1. P2S7 in P-1, holes: r²SCAN + SOC Seebeck coefficient at 600 K (doping 1e+18 per cm³) 703 μV/K, Seebeck coefficient at 600 K (doping 1e+19 per cm³) 505 μV/K, Seebeck coefficient at 600 K (doping 1e+20 per cm³) 308 μV/K, Seebeck coefficient at 600 K (doping 1e+21 per cm³) 122 μV/K
2. SrLaMgNbO6 in I-4, electrons: HSE06 + SOC Seebeck coefficient at 600 K (doping 1e+18 per cm³) -785 μV/K, Seebeck coefficient at 600 K (doping 1e+19 per cm³) -587 μV/K, Seebeck coefficient at 600 K (doping 1e+20 per cm³) -389 μV/K, Seebeck coefficient at 600 K (doping 1e+21 per cm³) -196 μV/K
3. Li5Tl2 in R-3m: PBEsol + SOC phonon-limited resistivity at 300 K 23 μΩ cm
4. Sr3Ag2Fe2O5Se2 in I4/mmm, evaluated at temperature T = 300 K: DFT-r2SCAN lattice thermal conductivity 1.6 W/(m K), isotopically pure lattice thermal conductivity 1.6 W/(m K), lattice thermal conductivity in 100 nm grains 1.5 W/(m K), lattice thermal diffusivity 0.69 mm²/s, isochoric heat capacity 2.28 MJ/(m³ K), heat capacity weighted anharmonic linewidth percent of frequency 7.4
5. Y3WB7 in Cmcm, p-type carriers: r²SCAN + SOC (remark: The undoped crystal's own electrons and holes change the coefficient by 10 μV/K or more up to 10²¹ per cm³ at 300 K, up to 10²¹ at 600 K and up to 10²¹ at 900 K, and the second set's often at heavier doping and lower temperature too. Those values, of which some even have their sign reversed, hang on the overlap, and on giving electrons and holes the same relaxation time. r2SCAN can close a real gap. HSE06 gives these bands no gap) highest power factor over relaxation time (300 K) 12 ×10¹⁰ W/(m K² s), highest power factor over relaxation time (600 K) 8.9 ×10¹⁰ W/(m K² s), highest power factor over relaxation time (900 K) 3.5 ×10¹⁰ W/(m K² s)
6. Ca2MgMoO6 in P21/c, at 300 K: DFT-r2SCAN lattice thermal conductivity (a) 4.9 W/(m K), lattice thermal conductivity (b) 4.5 W/(m K), lattice thermal conductivity (c) 5.1 W/(m K)
7. Cu2ZnSiTe2Se2 in C2, evaluated at temperature T = 300 K: DFT-r2SCAN lattice thermal conductivity (a) 5.6 W/(m K), lattice thermal conductivity (b) 6.0 W/(m K), lattice thermal conductivity (c) 6.0 W/(m K)
8. Lu2Si2O7 in C2/m: DFT-r2SCAN Frohlich mass (hole) 3.7 m_e, Frohlich mass (electron) 0.48 m_e